Computed values

Crystal & Symmetry & System & Functional & Remark & Result \\
\hline
Ba$_5$GaSi$_2$ & I4/mcm & neutral native Si interstitial, 32-atom supercell, referenced to the pure elements & r2SCAN+SOC & doubtful: it includes the strain energy of another functional's geometry & formation energy 0.2 eV \\
Fe4Pt3Ni9 & Cmmm & neutral Pt vacancy (site 1 of 2), 32-atom cell & PBEsol+DMFT & - & largest lasting moment of a d shell in the paramagnet 2.757 μB; largest instantaneous moment of a d shell 2.916 μB \\
RhCo$_2$NiAl$_4$ & R$\bar{3}$m & Pb incorporated on the Al sublattice (8-fold site), 25% Pb substitution & vdW-DF2 & - & density of states within about 0.4 eV of the Fermi level 0.649 states/eV per atom; spin polarisation near the Fermi level -10.48 %; net spin moment of the cell 0.899 μB; largest spin moment on one atom 0.419 μB \\
Ni$_2$CuAl & I4/mmm & (100) face, film 5.6 angstroms in thickness & LDA & - & density of states within about 0.2 eV of the Fermi level 0.444 states/eV per atom \\
AuAl & P4/nmm & neutral Au vacancy, cell size N$_{atoms}$ = 32 & r2SCAN+SOC & - & density of states within about 0.4 eV of the Fermi level 0.250 states/eV per atom \\
Y3Zn2Ga & P-3m1 & (10-10) surface, 8.6 Å film & vdW-DF & - & density of states within about 0.2 eV of the Fermi level 1.069 states/eV per atom \\
Ta2WB2 & - & (100) film, about 12 Å thick (on the ordered crystal's own axes), with Mo for the outermost Ta & r²SCAN & - & work function 4.6 eV \\
BaSr2S3 & Immm & Cl substituting for S (site 1 of 2), 1 in 15 & r²SCAN & - & substitution energy 0.6 eV \\